Computed values

With transition-state theory with Eckart tunneling on r2SCAN-D4//ωB97X-D3(BJ), we obtain for SiHCl<sub>2</sub>I + HI → SiHClI<sub>2</sub> + HCl (gas-phase protonolysis) (remark: the same calculation in ωB97M-V missed its lab check on rates) a log₁₀ of the rate coefficient in cm³ molecule⁻¹ s⁻¹ at 100 °C in the high-pressure limit of -34.4, a log₁₀ of the rate coefficient in cm³ molecule⁻¹ s⁻¹ at 200 °C in the high-pressure limit of -30.0, a log₁₀ of the rate coefficient in cm³ molecule⁻¹ s⁻¹ at 300 °C in the high-pressure limit of -27.0 and a log₁₀ of the rate coefficient in cm³ molecule⁻¹ s⁻¹ at 400 °C in the high-pressure limit of -25.0.

Calculations on the vapor-phase conversion of MoF<sub>5</sub> and SiH<sub>2</sub>Cl<sub>2</sub> into MoHF<sub>4</sub> and SiHCl<sub>2</sub>F by exchange of ligands with transition-state theory with Eckart tunneling on CCSD(T)//ωB97X-D3(BJ) (ωB97X-V for some structures) (remark: not checked against measurements; its basis overbinds saddles with such heavy atoms, so the barrier is probably too low) yield a log₁₀ of the rate coefficient in cm³ molecule⁻¹ s⁻¹ at 100 °C in the high-pressure limit of -20.7, a log₁₀ of the rate coefficient in cm³ molecule⁻¹ s⁻¹ at 200 °C in the high-pressure limit of -19.5, a log₁₀ of the rate coefficient in cm³ molecule⁻¹ s⁻¹ at 300 °C in the high-pressure limit of -18.8 and a log₁₀ of the rate coefficient in cm³ molecule⁻¹ s⁻¹ at 400 °C in the high-pressure limit of -18.2.